Calculated properties

compound & symmetry & system & functional & remark & result \\
\hline
lone Ta adatom on 3% biaxially compressed Ir(111) & - & - & transition-state theory on RPBE with r2SCAN+rVV10's prefactor & not checked against measurements & rate per path of hopping in the easiest direction (25 °C) 22000 s⁻¹; rate per path of hopping in the easiest direction (100 °C) 930000 s⁻¹; rate per path of hopping in the easiest direction (250 °C) 6.5e+07 s⁻¹; rate per path of hopping in the easiest direction (400 °C) 6.9e+08 s⁻¹ \\
α-cristobalite SiO2(101) with 4.9 single silanols per nm² & - & O atom (in C5H14OSbSeSi; bonded to C and Sb; accepting an H bond from O) of the adsorbed product of the step O-Sb(OEt)2* + Se(SiMe3)2 → O-Sb(OEt)(Se(SiMe3))* + SiMe3(OEt) (earlier: Sb(OEt)3 binds at O-H and loses OEt as EtOH), coverage 0.61 per nm² & r2SCAN ΔSCF on r2SCAN+rVV10 geometries & its lab check passed, but had no case like this; the product may have lower forms; less sure, as electrons probably drifted into a level that the hole pulls down & core-level O 1s binding energy (from the vacuum level of the adsorbate-free surface, calibrated to one measured line) 537.15 eV; core-level O 1s binding-energy shift (relative to the substrate's own line) -0.82 eV; final-state (screening) part of the O 1s shift (relative to the substrate's own line) -0.84 eV \\
anatase TiO2 & I41/amd & vacancy of Ti, net spin 2 μB at charge 0 and 1 μB at charge -1, in a metastable form at charge 0 & DD-r2SCAN & one charge is never the lowest (negative U) & mass-weighted displacement ΔQ between the charge states (0/-1) 8.32 amu^½ Å; largest displacement of an atom between the charge states (0/-1) 1.45 Å \\
diamond(100)-(2×1), with one H on each dimer atom, after replacing 4.0 H per nm² by Cl & - & lateral cell area of 1.01 nm² & RPBE//r2SCAN+rVV10 & r2SCAN+rVV10 missed its lab check on level shifts & shift of the vacuum level from the unmodified surface (against the potential deep in the slab) 1.39 eV \\
Ti substituting for Ni at the (111) twin boundary in MnP-type NiSi & - & 0.88 solute atoms per nm² & DFT (PBEsol) & not checked against measurements & segregation energy from the same sort of site in bulk NiSi (negative if bound) (most stable site) -1.46 eV \\
an O vacancy near the interface of amorphous Al2O3 on β-Ga2O3(-201) & - & 1.4 Å into the amorphous Al2O3 from interface 1 & HSE06 hybrid DFT & one site in one model; a metastable level; a lower structure may be missing; this method missed its lab check & transition level above valence band of β-Ga2O3 (+2/+1) 4.17 eV \\
alpha-aluminium oxide & R-3c, #167 & V_O–Ge_Al complex, net magnetization 0 μB (q = +1), 1 μB (q = 0) & r2SCAN meta-GGA & - & mass-weighted displacement ΔQ between the charge states (+1/0) 1.50 amu^½ Å; largest displacement of an atom between the charge states (+1/0) 0.15 Å \\
orthorhombic TiSi (titanium monosilicide) & Pnma, #62 & Co in solid solution, chemical potentials bounded by the elemental phases or spontaneous vacancy formation, competing compounds not considered & PBEsol on r2SCAN geometries & the same calculation in r2SCAN missed its lab check & equilibrium activation energy of diffusion by Ti vacancies, from its most stable site (Ti-rich) 9.01 eV; equilibrium activation energy of diffusion by Si vacancies, from its most stable site (Ti-rich) 3.77 eV; equilibrium activation energy of diffusion by Ti vacancies, from its most stable site (Si-rich) 4.55 eV; equilibrium activation energy of diffusion by Si vacancies, from its most stable site (Si-rich) 6.14 eV \\
monoclinic HfO2 & P21/c & Ba on Hf's site next to interstitial F, charge 0, spin 1/2, about C1 symmetry, nucleus: O with 3 Hf at 2.06 to 2.18 Å and 1 Ba at 2.52 Å, 4.79 Å from the atom with the most spin & PBEsol on HSE06 geometries & a lower, rearranged state exists & isotropic ¹⁷O hyperfine coupling a -4.41 MHz; axial ¹⁷O hyperfine coupling b (A∥ = a + 2b) -4.17 MHz; quadrupole coupling eQVzz/h of ¹⁷O 0.46 MHz; net spin on the atom (in its Voronoi cell) 0.027 electrons \\
MoHCp(CO)3 adsorbed on Mo(110) precovered with 9.1 NH per nm² & - & simulation cell of 1.75 nm² in the surface plane & rev-vdW-DF2 & an adsorbed state may be short-lived; it may split as it lands; the layer has a lower arrangement that the search missed & longest C-O bond length within the adsorbate 1.30 Å; Mo-H bond length within the adsorbate 1.96 Å \\
monoclinic zirconium oxide & - & V_O–La_Zr complex, charge 0, spin 1/2, on the O site with 3 Zr at a mean 2.09 Å, about C1 symmetry, nucleus: O with 4 Zr at 2.15 to 2.33 Å, 2.15 Å from the atom with the most spin & PBEsol on HSE06 geometries & - & isotropic ¹⁷O hyperfine coupling a -6.84 MHz; axial ¹⁷O hyperfine coupling b (A∥ = a + 2b) -4.02 MHz; quadrupole coupling eQVzz/h of ¹⁷O 0.52 MHz; net spin on the atom (in its Voronoi cell) 0.073 electrons \\
conversion of adsorbed Rh(cod) and adsorbed O into adsorbed Rh(cyclo[CCH2CH2CHCHCH2CH2CH]) and adsorbed OH on rhodium(100) & - & cod: 1,5-cyclooctadiene & RPBE//rev-vdW-DF2 & - & activation barrier from the separately adsorbed reactants 1.11 eV \\